DFT results

Mg2Pd9Au in P4/mmm by DFT (LDA) → DOS near E_F (about ±0.4 eV) 0.874 states/eV per atom
Mg2TaAlB8 in P6/mmm, No. 191 by mTASK → DOS near E_F (about ±0.4 eV) 0.137 states/eV per atom